First-principles data

Task: estimate the RPBE//rev-vdW-DF2 result for Ir(CH₂CCH₂) adsorbed on N-precovered Ir(111) with 5.8 N atoms per nm² (1.03 nm² cell) (remark: the same calculation in rev-vdW-DF2 missed its lab check on clean surfaces).
Answer: E_f [reference phases: Ir(s), CH₄(g), H₂(g)] 5.34 eV and change in E_ads with respect to the pristine surface (positive = less strongly bound) 0.61 eV

Task: estimate the optB88-vdW//rev-vdW-DF2 result for incoming H atom adsorbed on Rh(111) with 9.9 H per nm² already on the surface (1.01 nm² cell) (remark: the same calculation in rev-vdW-DF2 missed its lab check on clean surfaces).
Answer: formation energy referenced to gas-phase H₂ -0.41 eV and change in E_ads with respect to the pristine surface (positive = less strongly bound) 0.05 eV